Task: estimate the GFN1-xTB (tight binding) result for Ge9C in #44.
Answer: theoretical band gap 0.00 eV

Task: estimate the DFT-PBE result for ordered Cd0.5Hg0.5Se in #115 (-1.5% biaxial strain in the (001) plane).
Answer: frequency of the lowest Γ-point optical mode (negative values denote imaginary frequencies) 24.23 cm⁻¹

Task: estimate the DFT-PBE result for K4HgCS in #160 (+2% biaxial strain in the (0001) plane).
Answer: atomic volume 31.4 A^3/atom

Q: What does PET-OMAD-S (machine-learned potential) give for Hf5Zr2C7 in #139 (-3% biaxial strain in the (001) plane)?
A: The atomic volume is 11.8 A^3/atom.

Q: What does DFT-PBE give for Co3Ni4Cu in P4mm (-2% uniaxial strain along [100])?
A: The net spin moment is 0.92 μB per atom.

Task: estimate the DFT-PBEsol result for CdMnSe2 in R-3m (+1.5% uniaxial strain along [0001]).
Answer: net spin moment 0.00 μB per atom

Task: estimate the HSE06@PBE result for ordered Sn0.625Ge0.375O in #8 (at 1.5 GPa).
Answer: theoretical band gap 2.04 eV

Task: estimate the SevenNet-0 (machine-learned potential) result for MnTe in #194 (+1.2% biaxial strain in the (0001) plane).
Answer: energy difference ΔE with respect to the unstrained lattice 1.451 meV/atom and direction-averaged in-plane stress σip (positive for tension) 0.815 GPa

Task: estimate the DFT (LDA) result for ZnAg3 in Cmmm.
Answer: frequency of the lowest Γ-point optical mode (negative values denote imaginary frequencies) 39.00 cm⁻¹

Task: estimate the PET-OMat-S (machine-learned potential) result for TaNbS5 in Amm2 (at 3 GPa).
Answer: atomic volume 23.8 A^3/atom

Q: What does DFT-r2SCAN give for Cs4Ge3S3 in #42?
A: The atomic volume is 36.9 A^3/atom.

Q: What does PBE+U give for GdRuC4 in #55?
A: The net spin moment is 1.18 μB per atom.

Q: What does DFT-PBEsol give for Ge5Si3 in P3m1 (-2.4% uniaxial strain along [11-20])?
A: The atomic volume is 21.5 A^3/atom.

Task: estimate the SevenNet-l3i5 (machine-learned potential) result for CdIn2SnO6 in #187.
Answer: atomic volume 14.3 A^3/atom

Q: What does MACE-MPA-0 (machine-learned potential) give for CsPbClI2 in #123?
A: The frequency of the lowest Γ-point optical mode (negative values denote imaginary frequencies) is -34.19 cm⁻¹.

Q: What does DFT-PBEsol give for Be in #194?
A: The ρλ figure of merit for c-axis transport is 24.15 10⁻¹⁶ Ω m².